Simulation summary

r2SCAN+rVV10 and r2SCAN gives ordered W₀.₂₅Mo₀.₇₅SeS (P3m1) a largest shear thickness coupling k2 of 0.0 %, a largest clamped film e31f of 0.05 C/m² and a largest harvesting figure of 0.02 GPa.
r2SCAN meta-GGA gives Sn₂Pt₂NbSc (Pmn2₁) a largest shear thickness coupling k2 of 0.2 %, a largest clamped film e31f of 0.18 C/m² and a largest harvesting figure of 0.17 GPa.
r2SCAN meta-GGA gives MgZnS2 (P-4m2) a largest shear thickness coupling k2 of 2.5 %, a largest clamped film e31f of 0.25 C/m² and a largest harvesting figure of 1.0 GPa.
r2SCAN meta-GGA predicts that half-Heusler IrTiAs (F4̄3m) has a largest shear thickness coupling k2 of 0.9 %, a largest clamped film e31f of 0.45 C/m² and a largest harvesting figure of 0.94 GPa.
r2SCAN meta-GGA predicts that Hf₃O₃N₂ (Cm) has a largest shear thickness coupling k2 of 0.5 %, a largest clamped film e31f of 0.31 C/m² and a largest harvesting figure of 0.56 GPa.
r2SCAN+rVV10 and r2SCAN predicts that HgBaSe₂ (Pmc2₁) has a largest shear thickness coupling k2 of 5.2 %, a largest clamped film e31f of 0.33 C/m² and a largest harvesting figure of 0.77 GPa.
r2SCAN+rVV10 and r2SCAN gives InLa₃Se₆ (Cmc2₁) a largest shear thickness coupling k2 of 0.1 %, a largest clamped film e31f of 0.09 C/m² and a largest harvesting figure of 0.06 GPa.
r2SCAN+rVV10 and r2SCAN predicts that Sr₄SbPO (I4mm) has a largest shear thickness coupling k2 of 1.9 %, a largest clamped film e31f of 0.28 C/m² and a largest harvesting figure of 0.62 GPa.
r2SCAN meta-GGA gives Ni₄Zr₂HfSb₄ (I4̄2m) a largest shear thickness coupling k2 of 0.0 %, a largest clamped film e31f of 0.03 C/m² and a largest harvesting figure of 0.01 GPa.
r2SCAN meta-GGA gives BaSrNF (R3m) a largest shear thickness coupling k2 of 1.2 %, a largest clamped film e31f of 0.39 C/m² and a largest harvesting figure of 0.77 GPa.
r2SCAN+rVV10 and r2SCAN gives Al2BiAs (I-42d) a largest shear thickness coupling k2 of 0.4 %, a largest clamped film e31f of 0.16 C/m² and a largest harvesting figure of 0.2 GPa.
r2SCAN meta-GGA gives Zr2Pt2AlBi (I-42d) a largest shear thickness coupling k2 of 0.0 %, a largest clamped film e31f of 0.07 C/m² and a largest harvesting figure of 0.02 GPa.
r2SCAN+rVV10 and r2SCAN gives ScAgTe₂ (R3m) a largest shear thickness coupling k2 of 2.1 %, a largest clamped film e31f of 0.39 C/m² and a largest harvesting figure of 0.81 GPa.
r2SCAN meta-GGA predicts that Sr₄O₄Se₃ (Pm) has a largest shear thickness coupling k2 of 11.5 %, a largest clamped film e31f of 1.18 C/m² and a largest harvesting figure of 12.4 GPa.
r2SCAN+rVV10 and r2SCAN predicts that ordered Mg₀.₅Cd₀.₅Te (Pm) has a largest shear thickness coupling k2 of 0.3 %, a largest clamped film e31f of 0.07 C/m² and a largest harvesting figure of 0.08 GPa.
r2SCAN+rVV10 and r2SCAN predicts that MgSrBaAsP (Cmc2₁) has a largest shear thickness coupling k2 of 10.4 %, a largest clamped film e31f of 0.84 C/m² and a largest harvesting figure of 5.1 GPa.
r2SCAN meta-GGA gives BaZnTe2O7 (Ama2) a largest shear thickness coupling k2 of 0.8 %, a largest clamped film e31f of 0.49 C/m² and a largest harvesting figure of 1.4 GPa.
r2SCAN meta-GGA gives NbO₅P (Pna2₁) a largest shear thickness coupling k2 of 0.2 %, a largest clamped film e31f of 0.42 C/m² and a largest harvesting figure of 0.36 GPa.
r2SCAN+rVV10 and r2SCAN gives ordered YAgTe₁.₅Se₀.₅ (Cm) a largest shear thickness coupling k2 of 1.7 %, a largest clamped film e31f of 0.51 C/m² and a largest harvesting figure of 1.8 GPa.
r2SCAN+U and HSE06 gives V₆O₇F₅ (P1) a largest shear thickness coupling k2 of 0.7 %, a largest clamped film e31f of 0.46 C/m² and a largest harvesting figure of 1.2 GPa.
r2SCAN meta-GGA predicts that Mg2ZnO3 (Cc) has a largest shear thickness coupling k2 of 11.9 %, a largest clamped film e31f of 0.78 C/m² and a largest harvesting figure of 10.7 GPa.
r2SCAN meta-GGA gives SnCo₄Se₈ (F4̄3m) a largest shear thickness coupling k2 of 0.0 %, a largest clamped film e31f of 0.05 C/m² and a largest harvesting figure of 0.02 GPa.
r2SCAN+U and HSE06 gives TaMnMg₂O₆ (P1) a largest shear thickness coupling k2 of 3.4 %, a largest clamped film e31f of 1.21 C/m² and a largest harvesting figure of 8.3 GPa.
r2SCAN meta-GGA gives PtRuZr₂Sb₂ (I4̄2d) a largest shear thickness coupling k2 of 1.0 %, a largest clamped film e31f of 0.49 C/m² and a largest harvesting figure of 1.2 GPa.
r2SCAN+rVV10 and r2SCAN gives LaCaAsSe (R3m) a largest shear thickness coupling k2 of 0.2 %, a largest clamped film e31f of 0.11 C/m² and a largest harvesting figure of 0.08 GPa.
r2SCAN+U and HSE06 gives V₂AlScO₆ (P1) a largest shear thickness coupling k2 of 6.0 %, a largest clamped film e31f of 1.36 C/m² and a largest harvesting figure of 13.8 GPa.
r2SCAN+rVV10 and r2SCAN gives ordered W₀.₂₅Mo₀.₇₅Se₀.₅S₁.₅ (P3m1) a largest shear thickness coupling k2 of 0.0 %, a largest clamped film e31f of 0.06 C/m² and a largest harvesting figure of 0.03 GPa.
r2SCAN and HSE06 predicts that GaMnSm₃S₇ (P6₃) has a largest shear thickness coupling k2 of 10.0 %, a largest clamped film e31f of 0.85 C/m² and a largest harvesting figure of 4.0 GPa.
r2SCAN meta-GGA predicts that Ag₂SiS₃ (Cmc2₁) has a largest shear thickness coupling k2 of 6.2 %, a largest clamped film e31f of 0.35 C/m² and a largest harvesting figure of 1.6 GPa.
r2SCAN+U and HSE06 predicts that CrYO₄ (I4₁22) has a largest shear thickness coupling k2 of 0.1 %, a largest clamped film e31f of 0.15 C/m² and a largest harvesting figure of 0.3 GPa.
r2SCAN meta-GGA gives GaSrPO (P6₃mc) a largest shear thickness coupling k2 of 5.0 %, a largest clamped film e31f of 0.47 C/m² and a largest harvesting figure of 2.2 GPa.
r2SCAN meta-GGA gives ZnTeO₄ (Pnc2) a largest shear thickness coupling k2 of 1.0 %, a largest clamped film e31f of 0.28 C/m² and a largest harvesting figure of 0.56 GPa.